DFT results

We ran LAK on r²SCAN geometries on an O atom (bonded to 1 Ga and 2 Zn at 1.88 to 2.02 Å) in amorphous InGaZnO4 quenched at 3 K/ps (defect-free, quenched sample 7) (remark: such values missed their lab check; a learned potential made the glass) and found that its NQCC C_Q for ¹⁷O is -4.15 MHz.

When an O atom (bonded to 1 In, 1 Ga and 1 Zn; 3.72 Å from the defect) at an O vacancy (charge +2; the missing O was bonded to 2 In and 2 Zn; nearest metals Zn at 1.8 Å, Zn at 2.1 Å, In at 2.3 Å, In at 2.7 Å and Ga at 3.3 Å) in amorphous phase of In-Ga-Zn-O with 2:1:1 cation stoichiometry is calculated with LAK on r²SCAN geometries (remark: such values missed their lab check; a learned potential made the glass; includes a lasting rearrangement of the glass), the NQCC C_Q for ¹⁷O is 4.76 MHz.

When an O atom (bonded to 4 In at 2.11 to 2.22 Å) in amorphous In-Ga-O with In:Ga = 1:1 (defect-free, quenched sample 3) is calculated with LAK on r²SCAN geometries (remark: such values missed their lab check; a learned potential made the glass), the NQCC C_Q for ¹⁷O is 2.35 MHz.

When an O atom (bonded to 3 In and 1 Ga; 3.26 Å from the defect) at an O vacancy holding one H (charge +1; as H on metal; the missing O was bonded to 2 In, 1 Ga and 1 Zn; nearest metals In at 2.0 Å, In at 2.2 Å, Ga at 2.3 Å, Zn at 2.9 Å and Ga at 3.3 Å) in amorphous phase of In-Ga-Zn-O with 3:1:2 cation stoichiometry is calculated with LAK on r²SCAN geometries (remark: such values missed their lab check; a learned potential made the glass; the sign means little, as η is near 1), the NQCC C_Q for ¹⁷O is 3.31 MHz.

We ran r²SCAN with semicore states on an O atom (bonded to 1 In and 2 Ga at 1.84 to 2.22 Å) in amorphous phase of In-Ga-Zn-O with 3:1:1 cation stoichiometry (defect-free, quenched sample 2) (remark: such values missed their lab check; a learned potential made the glass) and found that its NQCC C_Q for ¹⁷O is 3.35 MHz.

When an O atom (bonded to 3 Ga and 1 Zn; 3.90 Å from the defect) at interstitial H (charge -1; as a hydroxyl; nearest metals Zn at 2.3 Å, Ga at 2.4 Å, Zn at 2.9 Å, In at 2.9 Å and Ga at 3.0 Å) in amorphous phase of In-Ga-Zn-O with 1:2:1 cation stoichiometry is calculated with LAK on r²SCAN geometries (remark: such values missed their lab check; a learned potential made the glass; metals trap two of the electrons, and in HSE06 such forms are almost never as stable as charge +1; includes a lasting rearrangement of the glass), the NQCC C_Q for ¹⁷O is 2.09 MHz.

We ran LAK on r²SCAN geometries on an O atom (bonded to 1 In, 1 Ga and 1 Zn; 2.53 Å from the defect) at interstitial H (charge -1; as H on metal; nearest metals Ga at 1.6 Å, Ga at 2.5 Å, Zn at 2.8 Å, Zn at 2.9 Å and Zn at 3.4 Å) in amorphous phase of In-Ga-Zn-O with 1:3:2 cation stoichiometry (remark: such values missed their lab check; a learned potential made the glass; usually not the lowest form at this charge; includes a lasting rearrangement of the glass) and found that its NQCC C_Q for ¹⁷O is 4.79 MHz.

When an O atom (bonded to 3 Zn; 2.91 Å from the defect) at an O vacancy holding one H (charge -1; as H on metal; the missing O was bonded to 4 Zn; nearest metals Zn at 1.3 Å, Zn at 1.7 Å, Zn at 1.7 Å, Zn at 2.8 Å and In at 3.3 Å) in amorphous In-Zn-O with In:Zn = 1:3 is calculated with r2SCAN (remark: such values missed their lab check; a learned potential made the glass; it may ionize in a larger cell; metals trap two of the electrons, and in HSE06 such forms are almost never as stable as charge +1; includes a lasting rearrangement of the glass), the NQCC C_Q for ¹⁷O is -2.75 MHz and the quadrupolar asymmetry parameter ηQ is 0.63.

We ran LAK on r²SCAN geometries on an O atom (bonded to 3 In; 3.71 Å from the defect) at interstitial H (charge +1; as a hydroxyl; nearest metals In at 2.7 Å, In at 2.7 Å, In at 2.7 Å, In at 2.8 Å and In at 2.9 Å) in amorphous In2O3 (remark: such values missed their lab check; a learned potential made the glass) and found that its NQCC C_Q for ¹⁷O is 4.28 MHz.

When an O atom (bonded to 3 In and 1 Zn; 3.68 Å from the defect) at an O vacancy holding one H (charge +1; as H on metal; the missing O was bonded to 2 In, 1 Ga and 1 Zn; nearest metals Ga at 2.0 Å, Zn at 2.2 Å, In at 2.4 Å, In at 2.6 Å and In at 2.8 Å) in amorphous phase of In-Ga-Zn-O with 4:1:1 cation stoichiometry is calculated with LAK on r²SCAN geometries (remark: such values missed their lab check; a learned potential made the glass), the NQCC C_Q for ¹⁷O is 1.03 MHz.

We ran HSE06 on r²SCAN geometries on an O atom (bonded to 1 In and 4 Zn; to 1 In and 3 Zn without the defect; 3.52 Å from the defect) at an O vacancy (charge +2; the missing O was bonded to 2 In, 1 Ga and 1 Zn; nearest metals In at 1.9 Å, Zn at 2.0 Å, Ga at 2.4 Å, In at 2.6 Å and Zn at 3.2 Å) in amorphous phase of In-Ga-Zn-O with 1:1:4 cation stoichiometry (remark: such values missed their lab check; a learned potential made the glass) and found that its NQCC C_Q for ¹⁷O is -2.59 MHz.

When an O atom (bonded to 2 In and 1 Ga; 3.88 Å from the defect) at an O vacancy (charge +2; the missing O was bonded to 2 In and 1 Ga; nearest metals In at 2.4 Å, In at 2.5 Å, Ga at 3.0 Å, In at 3.2 Å and Ga at 3.4 Å) in amorphous In-Ga oxide (In:Ga = 3:1) is calculated with r2SCAN (remark: such values missed their lab check; a learned potential made the glass), the NQCC C_Q for ¹⁷O is 4.64 MHz and the quadrupolar asymmetry parameter ηQ is 0.76.

When an O atom (bonded to 1 Ga and 2 Zn; 3.14 Å from the defect) at interstitial H (charge +1; as a hydroxyl; nearest metals Zn at 2.5 Å, Zn at 2.6 Å, Zn at 2.6 Å, Zn at 2.9 Å and Zn at 3.0 Å) in amorphous phase of In-Ga-Zn-O with 1:1:2 cation stoichiometry is calculated with LAK on r²SCAN geometries (remark: such values missed their lab check; a learned potential made the glass; includes a lasting rearrangement of the glass), the NQCC C_Q for ¹⁷O is 4.21 MHz.